Calculated properties

[DFT (PBEsol)] Cs3TlIn2O6 [C2/m]: electron effective mass = 0.30 m0
[DFT (PBEsol)] Mg2Ge2PSb3 [C2]: electron effective mass = 0.07 m0
[MS0] ScIn2AlN4 [C2/m]: electron effective mass = 0.18 m0
[DFT (PBEsol)] InGa6As7 [I-4m2] (remark: doubtful: the gap is so narrow that the bands may be inverted): electron effective mass = 0.02 m0
[r2SCAN meta-GGA] Sc2InBN4 [R3m]: electron effective mass = 0.40 m0
[DFT (PBEsol)] half-Heusler YNiBi, at p = 2 GPa (remark: doubtful: the gap is so narrow that the bands may be inverted): electron effective mass = 0.70 m0
[DFT (PBEsol)] AgCuCdSiSe4 [I-4] (remark: doubtful: the gap is so narrow that the bands may be inverted): electron effective mass = 0.05 m0
[r2SCAN meta-GGA] FrFeF6 [R-3m] (remark: doubtful: two programs disagree under PBEsol): electron effective mass = 6.33 m0
[TASK] In3Ga3As4P2 [P3m1]: electron effective mass = 0.09 m0
[DFT (PBEsol)] rhombohedral NaN3: electron effective mass = 1.48 m0
[r²SCAN+D3(BJ)] Sc3Y2GaN6 [P-6m2]: electron effective mass = 0.54 m0
[DFT (PBEsol)] Li4NCl [R-3m], +1% equibiaxial strain in (0001): electron effective mass = 0.43 m0
[HLE17] Au2MnGeS4 [I-4]: electron effective mass = 0.26 m0
[r2SCAN meta-GGA] Cs2La2ZnCdS6 [Amm2]: electron effective mass = 0.40 m0
[r²SCAN+SOC] In2ZrF6 [C2/m]: electron effective mass = 2.11 m0
[r²SCAN+D3(BJ)] LiBa4AgC2O10 [I-42m]: electron effective mass = 1.72 m0